Simulation summary

HSE06 + Boltzmann transport with a constant mean free path predicts that ZrSiTe [P4/nmm] (r2SCAN structure) (remark: not checked against measurements; without dispersion, so weakly bound layers or chains may lie too far apart) has a relative resistivity change in a transverse magnetic field (orbital effect, averaged over three axes, B times mean free path of 100 T nm) of 3.4 %, a relative resistivity change in a transverse magnetic field (orbital effect, averaged over three axes, B times mean free path of 1000 T nm) of 110 %, an orbital contribution to the longitudinal magnetoresistance at Bλ = 100 T nm, averaged over x, y and z of 2.8 % and an orbital contribution to the longitudinal magnetoresistance at Bλ = 1000 T nm, averaged over x, y and z of 58 %.

PBEsol + Boltzmann transport with a constant mean free path predicts that C14 Os2La (DFT-r2SCAN optimised crystal structure) (remark: not checked against measurements) has a relative resistivity change in a transverse magnetic field (orbital effect, averaged over three axes, B times mean free path of 100 T nm) of 2.2 %, a relative resistivity change in a transverse magnetic field (orbital effect, averaged over three axes, B times mean free path of 1000 T nm) of 52 %, an orbital contribution to the longitudinal magnetoresistance at Bλ = 100 T nm, averaged over x, y and z of 0.79 % and an orbital contribution to the longitudinal magnetoresistance at Bλ = 1000 T nm, averaged over x, y and z of 11 %.

r2SCAN + Boltzmann transport with a constant mean free path predicts that Sc3OsC4 [Immm] (r2SCAN structure, axes a < b < c) (remark: not checked against measurements) has a relative resistivity change in a transverse magnetic field (orbital effect, averaged over three axes, B times mean free path of 100 T nm) of 0.64 %, a relative resistivity change in a transverse magnetic field (orbital effect, averaged over three axes, B times mean free path of 1000 T nm) of 33 %, an orbital contribution to the longitudinal magnetoresistance at Bλ = 100 T nm, averaged over x, y and z of 0.17 % and an orbital contribution to the longitudinal magnetoresistance at Bλ = 1000 T nm, averaged over x, y and z of 4.9 %.

HSE06 + Boltzmann transport with a constant mean free path predicts that NbO [#221] (DFT-r2SCAN optimised crystal structure) (remark: not checked against measurements) has a relative resistivity change in a transverse magnetic field (orbital effect, averaged over three axes, B times mean free path of 100 T nm) of 1.2 %, a relative resistivity change in a transverse magnetic field (orbital effect, averaged over three axes, B times mean free path of 1000 T nm) of 28 %, an orbital contribution to the longitudinal magnetoresistance at Bλ = 100 T nm, averaged over x, y and z of 0.87 % and an orbital contribution to the longitudinal magnetoresistance at Bλ = 1000 T nm, averaged over x, y and z of 20 %.

r2SCAN + Boltzmann transport with a constant mean free path gives Sn2Au7Rb4 [#166] (DFT-r2SCAN optimised crystal structure) (remark: not checked against measurements) a relative resistivity change in a transverse magnetic field (orbital effect, averaged over three axes, B times mean free path of 100 T nm) of 2.0 %, a relative resistivity change in a transverse magnetic field (orbital effect, averaged over three axes, B times mean free path of 1000 T nm) of 42 %, an orbital contribution to the longitudinal magnetoresistance at Bλ = 100 T nm, averaged over x, y and z of 1.2 % and an orbital contribution to the longitudinal magnetoresistance at Bλ = 1000 T nm, averaged over x, y and z of 31 %.

LAK + Boltzmann transport with a constant mean free path gives InNiY [#189] (DFT-r2SCAN optimised crystal structure) (remark: not checked against measurements) a relative resistivity change in a transverse magnetic field (orbital effect, averaged over three axes, B times mean free path of 100 T nm) of 2.4 %, a relative resistivity change in a transverse magnetic field (orbital effect, averaged over three axes, B times mean free path of 1000 T nm) of 48 %, an orbital contribution to the longitudinal magnetoresistance at Bλ = 100 T nm, averaged over x, y and z of 1.2 % and an orbital contribution to the longitudinal magnetoresistance at Bλ = 1000 T nm, averaged over x, y and z of 19 %.

PBEsol + Boltzmann transport with a constant mean free path gives SnCu2Li [#194] (DFT-r2SCAN optimised crystal structure) (remark: not checked against measurements) a relative resistivity change in a transverse magnetic field (orbital effect, averaged over three axes, B times mean free path of 100 T nm) of 1.2 %, a relative resistivity change in a transverse magnetic field (orbital effect, averaged over three axes, B times mean free path of 1000 T nm) of 24 %, an orbital contribution to the longitudinal magnetoresistance at Bλ = 100 T nm, averaged over x, y and z of 0.35 % and an orbital contribution to the longitudinal magnetoresistance at Bλ = 1000 T nm, averaged over x, y and z of 6.6 %.

LAK + Boltzmann transport with a constant mean free path gives SnPtLa [#189] (DFT-r2SCAN optimised crystal structure) (remark: not checked against measurements) a relative resistivity change in a transverse magnetic field (orbital effect, averaged over three axes, B times mean free path of 100 T nm) of 1.2 %, a relative resistivity change in a transverse magnetic field (orbital effect, averaged over three axes, B times mean free path of 1000 T nm) of 52 %, an orbital contribution to the longitudinal magnetoresistance at Bλ = 100 T nm, averaged over x, y and z of 0.29 % and an orbital contribution to the longitudinal magnetoresistance at Bλ = 1000 T nm, averaged over x, y and z of 6.7 %.